| Crystal | Space group | System | Functional | Remark | γ_surf [J/m²] |
|---|---|---|---|---|---|
| CaH4KRb(100) slab | No. 107 | t_film = 8.8 Å | HSE12s | doubtful: it includes the strain energy of another functional's geometry | 0.3 |